First-principles data

RPBE gives Ta2ZnSn in Pmmm, no. 47 a N(E) within ~0.2 eV of EF of 0.519 states/eV per atom.

WC gives TiTa2N3 in I4/mmm a N(E) within ~0.2 eV of EF of 0.427 states/eV per atom.

DFT (r2SCAN) predicts that zinc-blende GaBi in F-43m (+1.6% uniaxial strain along [001]) (remark: doubtful: the k-mesh, or the interpolation on it, may be too coarse) has a N(E) within ~0.2 eV of EF of 0.068 states/eV per atom.

DFT-PBE gives TiW in Pm-3m, no. 221 a N(E) within ~0.2 eV of EF of 1.689 states/eV per atom, an average band velocity magnitude at EF of 4.409 10⁵ m/s and a structural energy difference relative to the P4/mmm form of -48.74 meV/atom.

DFT (LDA) predicts that CoPtPd2Si4 in Pm, no. 6 (uniaxially strained by +2% along [010]) has a N(E) within ~0.2 eV of EF of 0.282 states/eV per atom.

DFT-PBE gives an atomically thin sheet of VSnS4 (under an in-plane biaxial strain of +1.5%) a N(E) within ~0.2 eV of EF of 0.393 states/eV per atom, a DOS spin polarization near EF of 65.86 %, a maximum site-projected spin moment of 0.737 Bohr magnetons, a strain-induced change in total energy of 4.253 meV/atom and a mean normal membrane stress (tension positive) of 1.214 N/m.

DFT-PBEsol predicts that TiVSi4 in Amm2, no. 38 (ε_biax = +1.2% in the (001) plane) has a N(E) within ~0.2 eV of EF of 0.518 states/eV per atom, a strain-induced change in total energy of 3.961 meV/atom and an average in-plane stress (σxx + σyy)/2 (tensile > 0) of 4.049 GPa.

LAK predicts that LiAlNb2O6 in Pmm2, no. 25 has a N(E) within ~0.2 eV of EF of 0.298 states/eV per atom.